Q: What does RPBE at r2SCAN's lattice give for a defect pair of a substitutional N impurity and a substitutional Ge impurity in diamond (carbon) (charge 0, Cs symmetry)?
A: The average N–C bond length over 2 bonds to the defect N is 1.430 angstrom.